trigonal yttrium oxyfluoride, Cd incorporated on the Y sublattice by r2SCAN with HSE06 band edges (remark: a charge may not be stable; the carriers may be the host's own; a further charge may be stable; this method missed its lab check) → lowest stable charge -4 e
polar orthorhombic (Pca21) HfO2 with La on 12.5% of the cation sites and compensating vacancies on 3.12% of the O sites, with the dopants filling adjacent cation planes in turn, normal to the polar phase's b axis, stress-free, Hf28La4O62 cell, single domain, axis 1 the long one and 3 along the polarization as counted from fluorite by HSE06 (remark: not checked against measurements) → elastic constant C44 84 GPa, elastic constant C55 64 GPa, elastic constant C66 93 GPa
Ruddlesden-Popper Sr4Ti3O10 with 2 Sr replaced by Ca per 2 formula units, lowest arrangement found, stress-free, space group Pc by PBEsol (remark: not checked against measurements; the Ruddlesden-Popper cell can't hold tilts that may lower it) → lowest zone-center optical phonon (34-atom cell, no LO-TO splitting) 55 cm-1, highest zone-center optical phonon (34-atom cell, no LO-TO splitting) 811 cm-1
amorphous In-Ga-Zn oxide (In:Ga:Zn = 1:4:1), Ga atom (bonded to 4 O; 3.59 Å from the defect) at interstitial H (charge -1; as H on metal; nearest metals Ga at 1.5 Å, Ga at 2.6 Å, Ga at 2.6 Å, In at 2.9 Å and Zn at 3.2 Å) by HSE06 on r2SCAN geometries (remark: such values missed their lab check; a learned potential made the glass; usually not the lowest form at this charge; includes a lasting rearrangement of the glass) → quadrupole coupling C_Q of ⁷¹Ga 16.8 MHz
attack by H2O2, with retention of its O–O bond, that ruptures the Y–O bond of an YCl2(H2O)-OY(OH)2(H2O) cluster representing Y2O3 in aqueous medium, 3 further explicit waters, etchant at 1 mol/L, a path on which the metal first binds the new group by ωB97M-V/SMD//B3LYP-D4 (remark: this method missed its lab check; includes the metal's uptake of water; the metal may hold too few waters; forms with a further bridge, which can be much lower, were left out) → Gibbs energy of the first transition state relative to the separated reactants (Y-O forms, 25 °C) -85.2 kJ/mol, Gibbs energy of the second intermediate relative to the separated reactants (with the bond whole and a new group other than water on the metal, 25 °C) -126.0 kJ/mol, Gibbs energy of the third transition state relative to the separated reactants (Y-O breaks and H transfer, 25 °C) -76.3 kJ/mol, Gibbs energy of the product complex relative to the separated reactants (25 °C) -88.7 kJ/mol
rutile titanium dioxide in P4_2/mnm, tetragonal, pair made of Mg incorporated on the Ti sublattice and a vacant O site, charge -1, spin 1/2, about C1 symmetry, nucleus: Ti with 6 O at 1.91 to 2.03 Å, 3.53 Å from the atom with the most spin, mean of 2 alike by HSE06 (remark: hardly checked against measurements for such a metal; the orbital term is left out, and may be large) → axial ⁴⁷Ti hyperfine coupling b (A∥ = a + 2b) -0.36 MHz
silyl-transfer reaction In(CH3)3 + Si2Cl6 → In(SiCl3)(CH3)2 + SiCl3CH3 in the gas phase by PBE0-D3(BJ)//ωB97X-D3(BJ) (remark: not checked against measurements; a lower saddle may exist) → transition-state enthalpy at 298 K (relative to the separated reactants, singlet path, step 2 of 2) 34.6 kJ/mol
Zn-Hf co-doped wurtzite Al0.67Sc0.33N with 4.17% Zn and 4.17% Hf on the cation sites, stress-free, one quasi-random Al28Sc16Hf2Zn2N48 cell, uniform polarization reversal through the layered hexagonal structure by LDA (remark: not checked against measurements) → switching barrier 27.5 meV per formula unit, energy of the reversed state relative to the start, with the dopants left in place 6.7 meV per formula unit, spontaneous polarization (half the charge switched along c) 100.8 μC/cm²
the aqueous cleavage of the Si-Si bond of Si(SiH3)2F-SiH3 (a cluster model of silicon) by OH⁻ with N(CH3)4⁺, 3 further explicit waters, etchant at 1 mol/L, its parts already together, associative path by PBE0-D3(BJ)/SMD//B3LYP-D4 (remark: this method missed its lab check) → Gibbs energy of the reactant complex relative to the separated reactants (25 °C) 19.9 kJ/mol, Gibbs energy of the intermediate relative to the separated reactants (adduct, 25 °C) -4.7 kJ/mol, Gibbs energy of the second transition state relative to the separated reactants (Si-Si breaks and H transfer, 25 °C) 21.0 kJ/mol, Gibbs energy of the product complex relative to the separated reactants (25 °C) -85.6 kJ/mol
0.25 ML O(fcc)/Ir(111)-(2×2), C atom (bonded to 3 H and N) of intact adsorbed HNEtMe, coverage 0.98 per nm² by r2SCAN ΔSCF on r2SCAN+rVV10 geometries (remark: not checked against measurements) → core-level C 1s binding-energy shift (relative to C bonded to 3 H and N in gaseous HNEtMe, after adding the adsorbate-free surface's work function) -0.43 eV, initial-state part of the C 1s shift (relative to C bonded to 3 H and N in gaseous HNEtMe, after adding the adsorbate-free surface's work function) 1.77 eV, final-state (screening) part of the C 1s shift (relative to C bonded to 3 H and N in gaseous HNEtMe, after adding the adsorbate-free surface's work function) -2.20 eV
c-Si (Fd-3m) at a substitutional Pb doping level of 3.9×10²⁰ cm⁻³ (atomic fraction 0.781%), periodic array of neutral dopants, at the undoped r2SCAN lattice, no spin-orbit coupling by HSE06 on r2SCAN geometries (remark: not checked against measurements) → shift of the valence band edge on doping (aligned at the host's cores) 0.043 eV, spectral weight kept by the valence band edge 95 %, share of the valence band edge on Pb 3.6 %, shift of the conduction band edge on doping (aligned at the host's cores) -0.003 eV, spectral weight kept by the conduction band edge 99 %, share of the conduction band edge on Pb 1.3 %
ordered Hf0.5Zr0.5O2 in Cmmm, orthorhombic, Ba incorporated on the Hf sublattice, with the pure elements as reservoirs by rev-vdW-DF2 with HSE06 band edges (remark: not converged with the cell's size; not checked against measurements) → formation energy with Fermi level in mid gap 5.44 eV, most stable charge with Fermi level in mid gap -2 e
CH3 adsorbed on Rh(111) precovered with 1.9 (Cp) per nm², 1.57 nm² cell by rev-vdW-DF2 (remark: this method missed its lab check on clean surfaces; the clean surface's cell may differ in width) → change in adsorption energy from the clean surface (positive if weaker) 0.13 eV
gallium arsenide in F-43m, cubic, Ti on Ga's site at the Ga core of the 30° Shockley partial, Burgers vector 1/6⟨112⟩, line along ⟨110⟩, glide plane (111), core structure: glide set, with its core atoms paired along the line, one defect per 16.0 Å of line by r2SCAN (remark: this method missed its lab check in Si) → binding energy to the dislocation (positive if they attract, Fermi level 0.18 eV above the valence band) 0.55 eV, binding energy to the dislocation (positive if they attract, Fermi level 0.88 eV above the valence band) 0.41 eV
corundum (aluminum oxide), pair made of Ga incorporated on the Al sublattice and interstitial H, net spin 1 μB at charge -2 and 0 μB at charge -3, in a metastable form at charge -2 by r2SCAN (remark: it has rearranged away from the named sites; the pair isn't bound at some charges; such energies were too low in their lab check) → vertical photoionization energy (electron release from charge -3) 2.46 eV, vertical emission energy if radiative (hole capture at charge -3) 4.69 eV
diniobium nitride in P-31m, trigonal, vanadium diffusing by the vacancy mechanism, on Nb's site, paired with a vacancy of Nb by r2SCAN (remark: not checked against measurements) → solute-vacancy binding energy (positive if they attract) 0.14 eV
non-crystalline In-Zn oxide of metal composition In:Zn = 2:1, O atom (bonded to 1 In and 3 Zn; 3.09 Å from the defect) at an O vacancy (charge 0; the missing O was bonded to 1 In and 2 Zn; nearest metals Zn at 1.7 Å, In at 1.8 Å, Zn at 2.4 Å, In at 3.5 Å and In at 3.5 Å) by HSE06 on r2SCAN geometries (remark: such values missed their lab check; a learned potential made the glass; includes a lasting rearrangement of the glass) → quadrupole coupling C_Q of ¹⁷O 1.80 MHz
Cu_4 on clean Ge(100)-p(2×2) with buckled dimers, lowest form found, unreacted with the surface by PBEsol (remark: the same calculation in r2SCAN+rVV10 missed its lab check; an atom lies within the surface; may include a change of the surface itself; includes the cost of raising sunken adatoms to the surface; includes a change of depth between the clusters) → energy to detach one atom as an isolated adatom -0.46 eV
CH3O* + NH3* → CH3OH* + NH2* on HfN(100) (Hf/N termination) by optB88-vdW//rev-vdW-DF2 (remark: the same calculation in rev-vdW-DF2 missed its lab check; a lower minimum lies just before the saddle) → activation barrier from the separately adsorbed reactants 1.02 eV
bare monoclinic ZrO2(-111), C atom (in C9H21O3Ti; bonded to H, O and 2 C; one of 3 alike) of reacted Ti(OiPr)4 (split into C9H21O3Ti (on O and Zr) and C3H7O (on Zr)), coverage 0.56 per nm² by r2SCAN ΔSCF on r2SCAN+rVV10 geometries (remark: not checked against measurements; other products may be lower) → core-level C 1s binding-energy shift (relative to C bonded to H, O and 2 C in gaseous Ti(OiPr)4) -0.19 eV, initial-state part of the C 1s shift (relative to C bonded to H, O and 2 C in gaseous Ti(OiPr)4) 0.91 eV, final-state (screening) part of the C 1s shift (relative to C bonded to H, O and 2 C in gaseous Ti(OiPr)4) -1.10 eV
BN, recoiling N atom, hexagonal BN structure, bonded to 3 B, 192-atom cell at 0 K, at r2SCAN+rVV10's lattice, kicked along [0.76 -1 0.24 -0.22], 24° from pointing at a bonded neighbour, on a line that passes 0.6 Å from the B atom 1.3 Å ahead, one trajectory after a recoil of 32.6 eV by HSE06 on r2SCAN geometries (remark: not checked against measurements) → energy stored in the relaxed damage 9.42 eV
amorphous In-Ga oxide (In:Ga = 2:1), O atom (bonded to 1 In and 2 Ga; 3.28 Å from the defect) at an O vacancy holding one H (charge -1; as H on metal; the missing O was bonded to 2 In and 2 Ga; nearest metals In at 1.9 Å, Ga at 2.1 Å, In at 2.2 Å, Ga at 2.3 Å and Ga at 3.4 Å) by LAK on r2SCAN geometries (remark: such values missed their lab check; a learned potential made the glass; it may ionize in a larger cell; metals trap two of the electrons, and in HSE06 such forms are almost never as stable as charge +1; includes a lasting rearrangement of the glass) → quadrupole coupling C_Q of ¹⁷O 3.16 MHz
non-crystalline Ga-Zn oxide of metal composition Ga:Zn = 5:1, Ga atom (with a share of the trapped electrons; neighbours O at 1.84, 1.92 and 1.95 Å; nearest metal Ga at 2.47 Å; 1.65 Å from the defect) at an O vacancy with one H 2.8 Å away (charge -1; as H on metal; the missing O was bonded to 3 Ga; the metals nearest to the vacant site are Ga at 1.5 Å, Ga at 1.6 Å, Ga at 2.3 Å, Ga at 2.9 Å and Ga at 3.1 Å) by HSE06 on r2SCAN geometries (remark: such values missed their lab check; a learned potential made the glass; metals trap two of the electrons) → quadrupole coupling C_Q of ⁷¹Ga -27.2 MHz, field-gradient asymmetry η 0.41
IGZO in P2/m, monoclinic, pair made of Hf incorporated on the In sublattice and a vacant Ga site, with its cations ordered, on the In site with 6 O neighbours at a mean 2.19 Å, net spin 1 μB at charge -1 and 0 μB at charge -2 by HSE06 → mass-weighted displacement ΔQ between the charge states (-1/-2) 3.77 amu^½ Å, largest displacement of an atom between the charge states (-1/-2) 0.20 Å
gaseous Ta(CH2SiMe3)Cl4, name: tetrachloro(trimethylsilylmethyl)tantalum by binary-encounter-Bethe (BEB) theory on G0W0 levels//ωB97X-D3(BJ) (remark: not checked against measurements) → total electron-impact ionization cross section at 12 eV 0.639 Å², total electron-impact ionization cross section at 15 eV 4.66 Å², total electron-impact ionization cross section at 20 eV 13.3 Å², total electron-impact ionization cross section at 30 eV 24.5 Å², total electron-impact ionization cross section at 50 eV 32.9 Å², total electron-impact ionization cross section at 70 eV 34.2 Å²
the reaction SiH3N(CH3)2* → SiH2N(CH3)2* + H* on Si-terminated NbSi2(10-12) precovered with 3.9 CH3O per nm², 1.53 nm² cell by harmonic transition-state theory on rev-vdW-DF2 (remark: this method missed its lab check on clean surfaces' barriers; the layer rearranges into a higher form than its reference, and a lower one may exist; may be too fast, as any rise to the separated fragments isn't counted) → log10 of the reaction probability per collision from the gas (300 °C, if the layer doesn't block it) 0.0
HNMe2 adsorbed on bare tetragonal SrTiO3(001), TiO2-ended, coverage 0.83 per nm², intact by ωB97M-V//r2SCAN+rVV10 (remark: the real surface's reconstruction is left out) → adsorption energy (negative if bound) -1.63 eV
4H-silicon carbide, pair made of Sc incorporated on the Si sublattice and vanadium incorporated on the Si sublattice, in its lowest form at each charge by HSEsol (remark: its two charges lie on unlike sites or axes; not checked against measurements) → transition level above valence band (0/-1) 1.72 eV, pressure coefficient of the transition level's height above the valence band (0/-1) 13 meV/GPa, pressure coefficient of the transition level's depth below the conduction band (0/-1) -11 meV/GPa
AlN in the flat-layer P6_3/mmc-type hexagonal structure (planarity imposed), cation sites 6.25% occupied by Hf and 2.08% vacant for charge neutrality, clamped to the wurtzite phase's (0001) plane at -1% biaxial strain, one quasi-random Al44Hf3N48 cell by LDA (remark: not checked against measurements) → lattice constant a 3.091 Å, lattice constant c 4.489 Å
aqueous Ga-O scission with F⁻ as the etching species (GaF2(H2O)-OGa(OH)2(H2O) cluster for Ga2O3), 3 further explicit waters, etchant at 1 mol/L, a path on which the metal first binds the new group by LC-ωPBE-D3(BJ)/SMD//B3LYP-D4 (remark: this method missed its lab check; includes the metal's uptake of water; the metal may hold too few waters; forms with a further bridge, which can be much lower, were left out) → Gibbs energy of the reactant complex relative to the separated reactants (25 °C) -12.2 kJ/mol, Gibbs energy of the intermediate relative to the separated reactants (with the bond whole and a new group other than water on the metal, 25 °C) -23.6 kJ/mol, Gibbs energy of the product complex relative to the separated reactants (25 °C) -17.2 kJ/mol
Ni2Al3 in P-3m1, trigonal, free-standing 0.74 nm diameter [10-10] nanowire, 22 atoms per repeat, as Al14Ni8 by r2SCAN (remark: this method missed its lab check on elements' work functions; partly reconstructed from the ideal cut; a lower structure may have been missed; counted from a Fermi level inside its gap) → work function 4.36 eV
one Sr atom on a free-standing trigonal-prismatic (1H) WS2 monolayer missing two adjacent S atoms from its upper face, where it lands from below by r2SCAN+rVV10 → Bader charge of Sr 1.51 e, Hirshfeld moment of Sr 0.00 μB, net spin moment 0.0 μB, shortest Sr-S distance 3.05 Å, shortest Sr-W distance 3.29 Å